We ran LDA on a (0001)-cut slab of VSi$_{2}$ (vanadium disilicide) (about 11 Å thick, with Mo for the outermost V) (remark: doubtful) and found that its density of states within about 0.2 eV of the Fermi level is 0.593 states/eV per atom.